When oxygen occupying one selenium site in a single layer of 2H-WSe2 in vacuum with both in-plane lattice constants expanded by 4% is calculated with HSE06, the lowest-energy charge state for a mid-gap Fermi level is 0.00 e and the only thermodynamically stable charge state is 0.00 e.